Q: What does DFT-PBE give for HfZrN2 (P4/mmm) (remark: doubtful: it includes the strain energy of another functional's geometry)?
A: The energy of mixing from HfN and ZrN in the Fm-3m structure is -0.328 meV/atom.